rhombohedral MnPt3Sb8 [R-3, #148] by MACE-MPA-0 (machine-learned potential) (remark: not the ground state) -> formation energy from the elements -0.35 eV atom⁻¹
VPt3S3Se5 [Cm] by r2SCAN (remark: doubtful: it includes the strain energy of another functional's geometry) -> formation energy from the elements -0.52 eV atom⁻¹
orthorhombic InGa4Sb5 [Imm2, #44] by PBEsol -> formation energy from the elements -0.12 eV atom⁻¹
orthorhombic Sc3P [Pnma, #62] by HSE06 (remark: doubtful: it includes the strain energy of another functional's geometry) -> formation energy from the elements -0.93 eV atom⁻¹
hexagonal Ba2SrCl6 [P-62m, #189] by LDA -> formation energy from the elements -2.79 eV atom⁻¹
tetragonal Pd3NiS4 [P4_2/m, #84] by MACE-MPA-0 (machine-learned potential) -> formation energy from the elements -0.37 eV atom⁻¹
HfZr2TiTe8 [P2/m] by vdW-DF-C09 (remark: doubtful: it includes the strain energy of another functional's geometry) -> formation energy from the elements -0.84 eV atom⁻¹
BaY3Ru [Pmma] by r2SCAN -> formation energy from the elements -0.20 eV atom⁻¹
tetragonal Ti4TaAl5 [P4/mmm, #123] by PBEsol -> formation energy from the elements -0.38 eV atom⁻¹
rhombohedral Os4SiGe3 [R3, #146] by SevenNet-0 (machine-learned potential) -> formation energy from the elements -0.12 eV atom⁻¹
monoclinic LaAuS2 [C2/m, #12] by r2SCAN -> formation energy from the elements -1.56 eV atom⁻¹
tetragonal Y2Sc3 [I4/mmm, #139] by HSE06 (remark: doubtful: it includes the strain energy of another functional's geometry) -> formation energy from the elements 0.12 eV atom⁻¹
monoclinic Zn2Ga2Al3 [C2/m, #12] by PBEsol -> formation energy from the elements 0.03 eV atom⁻¹
monoclinic Rb3As2 [C2/c, #15] by r2SCAN+SOC (remark: doubtful: it includes the strain energy of another functional's geometry) -> formation energy from the elements -0.50 eV atom⁻¹
orthorhombic KNi2TeSe [Cmcm, #63] by PBEsol -> formation energy from the elements -0.46 eV atom⁻¹
trigonal NaAg2TlSe2 [P-3m1, #164] by SCAN (remark: doubtful: it includes the strain energy of another functional's geometry) -> formation energy from the elements -0.46 eV atom⁻¹